Computed values

Formula; Case; Theory; Remark; Δ_rE relative to the infinitely separated molecule and glass, negative if exoergic [eV]
non-crystalline La₂O₃; reaction La-O + H2 → La-H + H-O of one molecule with one La-O bond, for one 2.86 Å bond chosen as representative, with 8 O around the La under attack and 4 La around the leaving O, at 92°, 93° and 159° to the bond; r2SCAN+rVV10; "this method missed its lab check on reaction energies; a learned potential made the glass; other bonds change too; the search is unsure in glasses with a metal; the molecule falls apart with no barrier"; 0.44